Formula	Case	Theory	Remark	Core-level Ti 2p3/2 binding energy (from the Fermi level, calibrated to one measured line) [eV]
bare TiSi$_2$ (001) substrate (C54 phase)	surface Ti atom (bonded to 8 Si, and to F of the adsorbate; level with the adsorbate-free surface's top heavy atom) beside intact adsorbed octafluorocyclobutane, adsorption density 0.64 nm⁻²	PBEsol ΔSCF on r2SCAN+rVV10 geometries	its lab check passed, but had no case like this; the thin slab distorts; the surface is metastable, as it has a lower form; its calibration, in a metal, may not carry over; at best metastable, as a reacted form is lower	453.82